* Ag in Fm-3m, No. 225, free-standing (111) slab, 1.9 nm thick,, 8 atomic layers: PBEsol + non-self-consistent spin-orbit coupling on rescaled r²SCAN geometries electronic density of states at the Fermi energy, N(EF) 0.285 states/(eV atom)
* aqueous cleavage of the Hf-O bond of Hf(OH)3-OZr(OH)3 (a cluster model of doped or mixed HfO2) by acid hydrolysis with H3O⁺, 3 further explicit waters, etchant at 1 mol/L, hydrolysis: PBE0-D3(BJ)/SMD//B3LYP-D4 (remark: this method missed its lab check; includes the metal's uptake of water; the metal may hold too few waters; forms with a further bridge, which can be much lower, were left out) Gibbs free energy of association of the separated reactants into the reactant complex at 25 °C -74.5 kJ mol⁻¹, free energy barrier to Hf–O bond breaking measured from the isolated reactants at 25 °C -25.7 kJ mol⁻¹, free energy of the product complex with respect to the isolated reactants at 25 °C -60.2 kJ mol⁻¹
* wurtzite-structure Ga₀.₇₅Sc₀.₂₅N with 6.25% anion-site occupancy by oxygen and 2.08% charge-compensating metal-site vacancies, stress-free, one quasi-random Ga35Sc12N45O3 cell: HSE06 on r²SCAN+rVV10 geometries (remark: this method missed its lab check) calculated band gap (counting any defect levels) 3.0 eV
* (0001)-oriented ruthenium with a clean surface, etch step CH3Cl(g) → CH3 (on 3 Ru) + Cl (on 3 Ru) (CH3Cl breaking its C-Cl bond), 1.01 nm² cell: r²SCAN+rVV10 Bader charge on the reacting C atom in the transition state -0.09 e, Bader charge on the reacting Cl atom in the transition state -0.29 e
* CaAuCd intermetallic in Pnma, No. 62, r2SCAN structure, axes b < a < c: PBEsol average carrier speed at the Fermi level 6.70 ×10⁵ m/s
* hexagonal GaN, arsenic–hydrogen defect pair (As_{N}–Hᵢ), charge -1, Cs symmetry, atom: the defect's H, with 3 Ga as neighbours: r2SCAN on-site IFC along the stiffest principal axis (rest of the lattice fixed) 12.8 eV/Å², on-site force constant along the intermediate principal axis (all other atoms fixed) 6.50 eV/Å², on-site force constant along the softest direction (all other atoms fixed) 5.17 eV/Å², H − D isotopic difference in harmonic zero-point vibrational energy (ZPVE) 78 meV
* amorphous 2:2:1 indium-gallium-zinc oxide, O atom (bonded to 4 In; 3.95 Å from the defect) at interstitial H (charge +1; as a hydroxyl; nearest metals Zn at 2.4 Å, In at 2.4 Å, Zn at 2.6 Å, Ga at 2.7 Å and Zn at 2.9 Å): r2SCAN (remark: such values missed their lab check; a learned potential made the glass) ¹⁷O quadrupolar coupling constant C_Q 1.85 MHz, EFG tensor asymmetry 0.43
* (010)-oriented 180° domain boundary in polar orthorhombic HfO₂, space group Pca2_1, with the tetragonal pattern reversed and the polar layers in register, which is locally Pbca, strained across the polar axis by 0% along a and +1.5% along b: HSE06 on r²SCAN+rVV10 geometries (remark: not checked against measurements) calculated band gap (of a single domain, on the supercell's k-mesh) 6.1 eV, calculated band gap (with the walls, on the supercell's k-mesh) 6.0 eV, valence band maximum referenced to the monodomain VBM 0.00 eV, ΔE_CBM (vs. single domain) -0.11 eV
* gaseous CS⁺, doublet, cation of: carbon monosulfide: ωB97X-D3(BJ) zero-point vibrational energy 0.091 eV, harmonic frequency ωe 1471 cm⁻¹
* equilibrium in water between reactants [TeOF(OH)₄]⁻ + HF and products [TeOF₂(OH)₃]⁻ + H₂O: r²SCAN-D4/SMD//B3LYP-D4 with 12 explicit outer waters (remark: not checked against measurements, and ωB97M-V/SMD's mean absolute error on binding constants is 1.8 log units) log10 equilibrium constant (25 °C) -2.0
* reaction Al(CH2CHCH2)(N(CH3)2)2* → Al(N(CH3)2)2* + CH2CHCH2* on Al/Rh-terminated RhAl(110): rev-vdW-DF2 (remark: this method puts whole depositions too far uphill) surface reaction energy ΔE, each adsorbate in its own cell -0.39 eV
* electron-impact polar dissociation of AsF gas to F⁻ + As⁺: CCSD(T)//ωB97X-D3(BJ) (remark: not checked against measurements; an atom's spin-orbit lowering may be too small) thermodynamic threshold energy at 0 K 10.56 eV
* clean (110) facet of W, reaction SiMe2(C2H4CF3)(NMe2) → SiMe2(C2H4CF3)* + NMe2* (SiMe2(C2H4CF3)(NMe2) = (dimethylamino)dimethyl(3,3,3-trifluoropropyl)silane), 1.13 nm² cell: rev-vdW-DF2//r²SCAN+rVV10 (remark: r2SCAN+rVV10 missed its lab check on barriers; a lower path may exist; crowded by its periodic images) ΔE‡ (from the adsorbed state) 0.68 eV, ΔE‡ relative to the separated reactants -0.53 eV
* rock-salt MgO, bromine atom occupying an oxygen lattice site, charge +1, no free-carrier scattering, 1e20 defects/cm³: PBEsol (partly with r²SCAN force constants) + T-matrix and Boltzmann transport (remark: the same calculation in r2SCAN missed its lab check on dopants that give free carriers; the defect's scattering is probably a little low) defect contribution to the mean phonon scattering rate at 2 THz 0.79 ns⁻¹, defect contribution to the mean phonon scattering rate at 3 THz 4.8 ns⁻¹, defect contribution to the mean phonon scattering rate at 4 THz 30 ns⁻¹, defect contribution to the mean phonon scattering rate at 6 THz 100 ns⁻¹, defect contribution to the mean phonon scattering rate at 8 THz 170 ns⁻¹, defect contribution to the mean phonon scattering rate at 12 THz 240 ns⁻¹
* amorphous In-Zn oxide (In:Zn = 5:1), In atom (bonded to 5 O at 2.05 to 2.23 Å) (the higher in coupling of 2 such), defect-free, quenched sample 2: LAK on r²SCAN geometries (remark: such values missed their lab check, which had only other elements; a learned potential made the glass) ¹¹⁵In C_Q 205 MHz
* reaction Rh(MeCp)(chd)(g) + 6 (CH3)2NNH2(g) → Rh(s) + C6H6(g) + 6 CH3NCH2(g) + 6 HCN(g) + 21/2 H2(g), chd: 1,3-cyclohexadiene: rev-vdW-DF2 (remark: this method missed its lab check, putting depositions too far uphill) electronic contribution to the reaction energy 10.84 eV, ΔG at 200 °C with each gas at 1 bar -3.62 eV, ΔG at 300 °C with each gas at 1 bar -6.01 eV, ΔG at 400 °C with each gas at 1 bar -8.42 eV
* gas-phase Ir(CH₂CHCH₂)(CO)₃ + Si₂H₆ silylation product complex before separation into Ir(SiH₃)(CO)₃ and SiH₃CH₂CHCH₂, singlet: ωB97X-D3(BJ) interatomic distance R(Ir-C) for the bond cleaved during the reaction 2.17 angstrom, Mayer bond order (MBO) of the Ir–C bond cleaved during the reaction 1.23, breaking Si–Si bond length 4.96 angstrom, Mayer BO for the Si-Si bond that undergoes cleavage 0.00, Ir–Si separation for the bond created by the reaction 2.42 angstrom, Ir-Si Mayer bond order (bond formed by the reaction) 0.79
* gas-phase oxidative addition Mo(CH2CHCH2)Cp(CO) + H2O → MoH(CH2CHCH2)Cp(OH)(CO): transition-state theory with Eckart tunneling on ωB97M-V//ωB97X-D3(BJ) (remark: this method missed its lab check on rates; part of the path wasn't followed, so the barrier may be higher; may be far slower at low pressure) base-10 logarithm of the high-pressure-limit probability of reaction per collision at 100 °C -10.0, base-10 logarithm of the high-pressure-limit probability of reaction per collision at 200 °C -9.0, base-10 logarithm of the high-pressure-limit probability of reaction per collision at 300 °C -8.3, base-10 logarithm of the high-pressure-limit probability of reaction per collision at 400 °C -7.7
* SiGe (F-43m) with Ga on 0.926% of the Ge sites (2.2×10²⁰ cm⁻³), ordered alloy, periodic array of neutral dopants, at the undoped r2SCAN lattice, no spin-orbit coupling: TASK on r²SCAN geometries (remark: not checked against measurements) εv − εF for the undoped host with a jellium background at matched hole concentration 0.153 eV
* interstitial H in a-InGaZnO₄ at a reduced density of 5.24 g/cm³: HSE06 (remark: a learned potential made the glass; not checked against measurements; in r2SCAN it would probably ionise first at some sites; a larger cell would probably lower r2SCAN's barrier at some sites) site-to-site standard deviation of the minimum single-hop barrier from metal-bound H to a hydroxyl, q = -1 0.44 eV
* beta-Si₃N₄, nitrogen-site vacancy, charge 0, spin 1/2, on the N site with 3 Si at a mean 1.73 Å, about Cs symmetry, nucleus: Si with 3 N at 1.73 to 1.74 Å, with the most spin: PBEsol on HSE06 geometries (remark: the isotropic part lacks core polarization) A_iso(²⁹Si) -740 MHz, A_dip(²⁹Si) (A∥ = A_iso + 2A_dip) -43.8 MHz
* wurtzite AlN in P63mc, Au on Al's site, in its lowest form at each charge: HSE06 (remark: it may have changed its form; not checked against measurements) CTL (0/-1) referenced to the valence band edge, -2% in-plane biaxial strain on (001) 2.380 eV
* Si(100) 2×1 with both atoms of every dimer bearing one H, etch step H2O2(g) → H2O (near the surface, with no covalent bond to it) + O (on the site's own Si and its neighbour Si), with the surface's Si-Si (the named bond) parted (the first reaction of H2O2 near the Si-Si dimer bond of (*Ge)(*Si)(*SiH)SiH; Ge in place of one of the site's Si neighbours), 1.18 nm² cell: RPBE//r²SCAN+rVV10 (remark: r2SCAN+rVV10 missed its lab check on barriers; another bond may react more easily) ΔE‡ relative to the adsorbed state 0.73 eV, saddle-point energy relative to the separated reactants 0.83 eV, reverse reaction barrier 5.36 eV, highest overall barrier between any state and a later state on the energy profile 0.83 eV
* Au in Fm-3m, coherent twin boundary on (111): r2SCAN (remark: not checked against measurements) fault energy per unit area 15.0 mJ/m², unrelaxed fault energy 17.3 mJ/m²